DFT results

We ran rev-vdW-DF2 on the band of the Si-O stretch of OH bonded to Si (mixed with the motion of the slab's own bonds; the lower in wavenumber of 2 such; one mode per cell) at the reacting site after the step O-Hf(C5H5)(NMe2)2* → O-HfH(C5H5)(NMe2)* + MeN=CH2 (earlier: HfCp(NMe2)3 binds at O-H and loses NMe2 as HNMe2) on α-cristobalite SiO2(101) surface with 4.9 single silanol groups per nm² (1.6 nm² supercell) (remark: the product may have lower forms) and found that its mean length of the bonds involved in the stretch is 1.642 Å.